First-principles data

- tetragonal RaWS4 [I41/acd]: DFT (r2SCAN) rigidity modulus 4 GPa, Young's modulus of elasticity 11 GPa
- trigonal CaCuI [P-3m1]: DFT (r2SCAN) rigidity modulus 8 GPa, Young's modulus of elasticity 20 GPa
- hexagonal La3CdAlS7 [P63]: r2SCAN+rVV10 rigidity modulus 30 GPa, Young's modulus of elasticity 77 GPa
- rhombohedral NaLiSc2Te4 [R-3m]: r2SCAN+rVV10 rigidity modulus 25 GPa, Young's modulus of elasticity 61 GPa
- cubic La2Pt2O7 [Fd-3m]: DFT (r2SCAN) rigidity modulus 78 GPa, Young's modulus of elasticity 206 GPa
- cubic Ni3PtO8 [P4332]: r2SCAN+U rigidity modulus 67 GPa, Young's modulus of elasticity 168 GPa
- monoclinic BaCa3Te4O16 [P2]: DFT (r2SCAN) rigidity modulus 34 GPa, Young's modulus of elasticity 90 GPa
- rhombohedral TlRhTe2 [R-3m]: r2SCAN+rVV10 rigidity modulus 23 GPa, Young's modulus of elasticity 59 GPa
- Sr19In13 [P4/m]: DFT (r2SCAN) rigidity modulus 10 GPa, Young's modulus of elasticity 26 GPa
- cubic Mg6B14O25(PO4)Cl [F23]: DFT (r2SCAN) rigidity modulus 92 GPa, Young's modulus of elasticity 229 GPa
- trigonal PdPt3Pb4 [P-3m1]: DFT (r2SCAN) rigidity modulus 32 GPa, Young's modulus of elasticity 87 GPa
- orthorhombic InSn2Bi [Pmmn]: r2SCAN+rVV10 rigidity modulus 24 GPa, Young's modulus of elasticity 64 GPa
- La4Be2Al2O11 [C2]: DFT (r2SCAN) rigidity modulus 100 GPa, Young's modulus of elasticity 253 GPa
- monoclinic Zn5BeGa2Al10O24 [C2]: DFT (r2SCAN) rigidity modulus 109 GPa, Young's modulus of elasticity 280 GPa
- Ba40ZrBi15O16 [I4/mmm]: r2SCAN+rVV10 rigidity modulus 16 GPa, Young's modulus of elasticity 43 GPa
- orthorhombic zinc silicon nitride [Pna21]: r2SCAN+rVV10 rigidity modulus 126 GPa, Young's modulus of elasticity 318 GPa
- Ag2CdO4 [Fd-3m]: DFT (r2SCAN) rigidity modulus 23 GPa, Young's modulus of elasticity 65 GPa
- monoclinic molybdenum dioxide [P21/c]: DFT (r2SCAN) rigidity modulus 113 GPa, Young's modulus of elasticity 293 GPa
- NiIr3Pt3Au3 [R-3m]: DFT (r2SCAN) rigidity modulus 68 GPa, Young's modulus of elasticity 186 GPa
- Na2MgGeO4 [Pc]: DFT (r2SCAN) rigidity modulus 33 GPa, Young's modulus of elasticity 86 GPa
- trigonal MgHfAs2 [P-3m1]: DFT (r2SCAN) rigidity modulus 56 GPa, Young's modulus of elasticity 137 GPa
- ScHf2GeSi2 [Cmcm]: DFT (r2SCAN) rigidity modulus 85 GPa, Young's modulus of elasticity 210 GPa
- NaHf3N4 [P63/mmc]: DFT (r2SCAN) rigidity modulus 108 GPa, Young's modulus of elasticity 267 GPa
- B2 CoGa: DFT (r2SCAN) rigidity modulus 93 GPa, Young's modulus of elasticity 239 GPa